DFT-HSE06 predicts that a disordered solid solution of AlP1−xNx (x = 0.031) in No. 216 has a calculated band gap of 2.23 eV.